DFT results

amorphous form of InGaZnO4, O atom (bonded to 2 In and 1 Ga; to 3 In and 1 Ga without the defect; 2.89 Å from the defect) at an O vacancy holding one H (charge -1; as H on metal; the missing O was bonded to 1 In, 2 Ga and 1 Zn; nearest metals Ga at 2.0 Å, Zn at 2.0 Å, Ga at 2.2 Å, In at 2.4 Å and Zn at 3.3 Å) / DFT-r2SCAN (remark: not checked against measurements; a learned potential made the glass; it may ionize in a larger cell; metals trap two of the electrons, and in HSE06 such forms are almost never as stable as charge +1; without the cell's charged background, about 0.2 eV higher per unit of positive charge; with the core hole its sign may differ) / O 1s BE shift (initial state only) vs. mean O BE of the defect-free film: -0.18 eV / initial-state oxygen 1s core-electron binding energy minus that of the same atom without the defect: -0.22 eV
a-SiO2 with 4.1 surface OH sites per nm², band of the O-H stretch of hydrogen-bonded OH bonded to Si (the lower in wavenumber of 2 such; one mode per cell) at the reacting site after the step O-H* + O-Hf(C5H5)(NMe2)2* → (O)2Hf(C5H5)(NMe2)* + HNMe2 (earlier: HfCp(NMe2)3 binds at O-H and loses NMe2 as HNMe2), A_cell = 1.5 nm² / r2SCAN+rVV10 (remark: one small patch, and a learned potential made the glass; the product may have lower forms) / mean internuclear distance r of the bonds taking part in the stretch: 0.992 Å / bond-parallel Cartesian force constant k∥ between the two bonded atoms: 35.5 eV/Å² / H···N H-bond distance: 1.81 Å